* NaBa2CsCl6 (R3): DFT-LDA (remark: doubtful: it includes the strain energy of another functional's geometry) energy of formation -2.38 eV per atom